{"formula": "RhAl", "sg": "Pm-3m", "case": "interstitial F, under 1 bar each of HF and H2, if no compound forms", "xc": "RPBE on rescaled r2SCAN geometries", "remark": "not checked against measurements", "log10 of the solubility in F atoms per host atom (100 °C)": -55.6, "log10 of the solubility in F atoms per host atom (400 °C)": -32.8, "log10 of the solubility in F atoms per host atom (800 °C)": -22.2}